Simulation summary

Calculations on CuZn2Al6 in No. 189 with HISS (remark: without LO-TO splitting) yield a top zone-centre optical mode of 301 cm^-1.